DFT results

We ran r²SCAN on P substituting for Co at the coincidence interface of B20 CoSi(001) with N-terminated TiN(111) (substituting for Co 0.7 Å from the interface plane, one solute atom per 1.15 nm², matched at 6:15 surface cells, rotated by 0°, TiN strained by 1.5% and -2.4%) (remark: not checked against measurements; an idealized interface, with no sites tried inside the TiN; r2SCAN probably overstates its magnetism; may not be fully relaxed; the host has moments that may be an artifact; the interface was relaxed in a higher electronic state) and found that its segregation energy from a substitutional site in bulk CoSi (negative if bound) is -3.59 eV. When Si_Co at the CSL interface between B20-type CoSi(001) and bcc Ta(110) (substituting on the most compressed Co site, one antisite atom per 1.15 nm², matched at 6:15 surface cells, rotated by 1°, Ta strained by 2.7% and -3.2%) is calculated with r²SCAN (remark: not checked against measurements; an idealized interface, with no sites tried inside the Ta; r2SCAN probably overstates its magnetism; the host has moments that may be an artifact; the interface was relaxed in a higher electronic state), the segregation energy from a substitutional site in bulk CoSi (negative if bound) is -0.30 eV.